Simulation summary

MACE-MPA-0 (machine-learned potential) predicts that SrSnSe$_3$ [P6$_3$mc] has an enthalpy of formation of -0.86 eV/atom.
PBEsol predicts that ZrTa$_7$Si$_8$ [Pmmm] has an enthalpy of formation of -0.34 eV/atom.
PBE+U predicts that EuZn$_2$Sn$_2$ [P4/nmm] has an enthalpy of formation of -0.35 eV/atom.
PBE+U gives HoEu$_2$Co$_8$Al [P6$_3$/mmc] an enthalpy of formation of -0.01 eV/atom.
r2SCAN+D3(BJ) gives AuGaSSe [P$\bar{6}$m2] (remark: doubtful: it includes the strain energy of another functional's geometry) an enthalpy of formation of -0.16 eV/atom.
PBE gives AlTaO4 [P2/c] an enthalpy of formation of -2.93 eV/atom.
PBEsol gives Al2Cu [P4/mmm] an enthalpy of formation of -0.03 eV/atom. When Al2Cu (θ, I4/mcm) is measured, the formation enthalpy is -40.2 kJ/mol.
PBE gives BaSrSnPbO$_6$ [Pmm2] an enthalpy of formation of -1.87 eV/atom.
PBEsol gives Mg$_4$Hg$_3$O$_7$ [R$\bar{3}$m] (remark: doubtful: it includes the strain energy of another functional's geometry) an enthalpy of formation of -1.61 eV/atom.
PBE predicts that Ta2GeSn [P-6m2] (remark: doubtful: it includes the strain energy of another functional's geometry) has an enthalpy of formation of 1.19 eV/atom.
LDA predicts that SnWSe4 [P-6m2] has an enthalpy of formation of -0.20 eV/atom.
rev-vdW-DF2 predicts that Sc$_6$Se$_2$Te$_7$ [C2/m] has an enthalpy of formation of -1.30 eV/atom.
PBEsol gives TiSnS$_4$ [I$\bar{4}$m2] an enthalpy of formation of -0.70 eV/atom.
PBE gives ErCoIn4 [Pmma] an enthalpy of formation of -0.17 eV/atom.
PBEsol predicts that Cs$_2$NiF$_6$ [Fm$\bar{3}$m] has an enthalpy of formation of -2.24 eV/atom.
SevenNet-0 (machine-learned potential) predicts that BaSrTi$_2$O$_6$ [P4mm] has an enthalpy of formation of -3.16 eV/atom.
r²SCAN gives Li4Au2SnPb [R3m] (remark: doubtful: it includes the strain energy of another functional's geometry) an enthalpy of formation of -0.50 eV/atom.
r²SCAN gives Li$_3$Cu$_5$O$_4$ [C2] an enthalpy of formation of -1.03 eV/atom.
revPBE gives TaNbGe4 [P2] (remark: doubtful: it includes the strain energy of another functional's geometry) an enthalpy of formation of -0.18 eV/atom.
PBE predicts that PdPt2Te3 [Cmc21] has an enthalpy of formation of -0.26 eV/atom.
r²SCAN predicts that VZrN$_2$Cl [F222] has an enthalpy of formation of -1.14 eV/atom.
PBE predicts that GeZn$_2$O$_3$ [P3m1] has an enthalpy of formation of -1.15 eV/atom.
PET-OMat-S (machine-learned potential) gives Mn3Co3Sn2 [P-4m2] an enthalpy of formation of 0.06 eV/atom.
PBE predicts that a sheet of W3S5Se (remark: doubtful: it includes the strain energy of another functional's geometry) has an enthalpy of formation of -0.81 eV/atom.
PBEsol gives LiSbTe$_2$ [R$\bar{3}$m] an enthalpy of formation of -0.44 eV/atom.
PBEsol gives ordered W$_{0.75}$Mo$_{0.25}$Se$_3$ [P4mm] an enthalpy of formation of 0.22 eV/atom.
PBE+U predicts that KNi2F5 [Imma] has an enthalpy of formation of -2.41 eV/atom.
PBE gives Sc$_3$Ni$_2$GeSi$_2$ [Cmcm] an enthalpy of formation of -0.88 eV/atom.
SevenNet-0 (machine-learned potential) gives ZrGeO$_4$ [Cmmm] an enthalpy of formation of -2.43 eV/atom.
LDA gives HfTaGa$_4$ [Pmmm] (remark: doubtful: it includes the strain energy of another functional's geometry) an enthalpy of formation of -0.16 eV/atom.
r2SCAN+rVV10 gives cubic perovskite SrZrO$_3$ (remark: doubtful: it includes the strain energy of another functional's geometry) an enthalpy of formation of -3.65 eV/atom. Measurements on SrZrO3 (Pnma) find a formation enthalpy of -1767.3 kJ/mol, or -3.6634 eV/atom (298 K).
PET-MAD-S 1.6 (machine-learned potential) predicts that Pb$_2$MgSe$_3$ [P$\bar{3}$m1] has an enthalpy of formation of -0.91 eV/atom.